Calculated properties

2H-WSe2 (P63/mmc) with a substitutional Ta_W density of 6.7×10²⁰ cm⁻³ (4.17% of the W sublattice), layered bulk, neutral dopants in a periodic supercell, undoped r2SCAN+rVV10 lattice parameters, without SOC by HSE06 on r²SCAN+rVV10 geometries (remark: not checked against measurements) -> shift of the valence band edge on doping (aligned at the host's cores) 0.108 eV, spectral weight kept by the valence band edge 97 %, share of the valence band edge on Ta 3.4 %, shift of the conduction band edge on doping (aligned at the host's cores) 0.038 eV, spectral weight kept by the conduction band edge 98 %, share of the conduction band edge on Ta 0.5 %
gas-phase dissociative electron attachment e⁻ + Ni(CNMe) → Ni⁻ + CNMe, CNMe: methyl isocyanide by B2GP-PLYP-D3(BJ)//ωB97X-D3(BJ) (remark: not checked against measurements; the double hybrid and the other functionals disagree) -> thermochemical threshold energy at 0 K 1.61 eV
TiN [Fm-3m], interstitial I atom (I_{i}), ground-state site, kick-out geometry with I on the N site, I neighbors: 6 Ti and 13 N, matrix N shifted off-lattice, I source gas: I2 by r²SCAN+rVV10 on rescaled r²SCAN geometries (remark: not checked against measurements; the small cell strains the interstitial, raising its energy) -> solution energy (without zero-point energy) 14.93 eV, solution energy (with zero-point energy from r2SCAN) 14.96 eV
H-transfer step from adsorbed CHCH2CHC to the Ru(0001) surface, CHCH2CHC* → CCH2CHC* + H* by optB88-vdW//rev-vdW-DF2 (remark: not checked against measurements) -> reaction energy (each species adsorbed separately) -0.41 eV
lone Cu atom on a substrate-free pristine 1T-ZrS2 single layer by RPBE on r²SCAN+rVV10 geometries (remark: the same calculation in r2SCAN+rVV10 missed its lab check; may not be converged) -> energy relative to the free atom (at the transition state for passing through) 0.05 eV
amorphous 1:1:2 indium-gallium-zinc oxide, Zn atom (neighbours O at 1.94, 1.98 and 2.12 Å; H at 1.66 Å; nearest metal Zn at 2.89 Å; 1.66 Å from the defect) at an O vacancy holding one H (charge +1; as H on metal; the missing O was bonded to 1 Ga and 2 Zn; nearest metals Zn at 1.7 Å, Zn at 1.8 Å, Ga at 2.6 Å, Zn at 3.1 Å and Ga at 3.2 Å) by HSE06 ΔSCF on r²SCAN geometries (remark: not checked against measurements; a learned potential made the glass; without the cell's charged background, about 0.2 eV higher per unit of positive charge) -> core-level Zn 2p binding-energy shift (relative to its element's mean in the defect-free film) 0.17 eV
gas-phase reaction Nb(OEt)5 + NH3 → Nb(NH2)(OEt)4 + EtOH by PBE0-D3(BJ) -> magnitude of the transition state's imaginary frequency 884 cm-1, N-H distance in the transition state (breaking bond) 1.339 Å, Nb-O distance in the transition state (breaking bond) 2.279 Å, O-H distance in the transition state (forming bond) 1.158 Å, Nb-N distance in the transition state (forming bond) 2.200 Å
amorphous InGaZnO4 (a-InGaZnO4), O atom (bonded to 2 In and 1 Zn; 3.79 Å from the defect) at interstitial H (charge -1; as a hydroxyl; nearest metals Ga at 2.4 Å, Ga at 2.5 Å, Ga at 2.7 Å, In at 2.8 Å and Ga at 2.9 Å) by LAK on r²SCAN geometries (remark: such values missed their lab check; a learned potential made the glass; it may ionize in a larger cell; metals trap two of the electrons, and in HSE06 such forms are almost never as stable as charge +1) -> quadrupole coupling C_Q of ¹⁷O 4.28 MHz
gas-phase dissociation GeMeF3⁺ → GeF3⁺ + CH3 by ωB97M-V//ωB97X-D3(BJ) (remark: not checked against measurements) -> dissociation energy at 0 K 1.83 eV
zinc-blende GaAs, C replacing Ga (C_{Ga}), q = +1, defect density 1×10²⁰ cm⁻³, without phonon-carrier scattering by r²SCAN + T-matrix and Boltzmann transport (remark: this method missed its lab check on dopants that give free carriers; the defect's scattering is probably a little low) -> mean phonon-defect scattering rate (0.5 THz) 0.012 ns⁻¹, mean phonon-defect scattering rate (1 THz) 0.25 ns⁻¹, mean phonon-defect scattering rate (1.5 THz) 2.4 ns⁻¹, mean phonon-defect scattering rate (2 THz) 21 ns⁻¹, mean phonon-defect scattering rate (3 THz) 74 ns⁻¹, mean phonon-defect scattering rate (4 THz) 40 ns⁻¹
4H-SiC [P63mc], Cl on C's site next to N on C's site, 4H polytype, charge 0, on the C site with 4 Si at 1.88 to 1.90 Å, atom: Si with 1 N at 1.78 Å, 2 C at 1.88 Å and 1 Si at 2.33 Å, 1.8 Å from the defect by HSE06 ΔSCF on r²SCAN geometries (remark: such values missed their lab check; the frozen core may make Si's shifts 10 to 20% too large) -> core-level Si 2p binding-energy shift (relative to the same site in the perfect crystal) -0.11 eV, core-level Si 2p binding-energy shift (relative to the mean over Si's sites in the perfect crystal) -0.13 eV
CoSi [P213], [010](001) slip, d = 1.28 Å between the atomic planes on either side of the cut by LDA on r²SCAN geometries (remark: not checked against measurements) -> unstable stacking fault energy (relaxed only along the normal) 1871 mJ/m²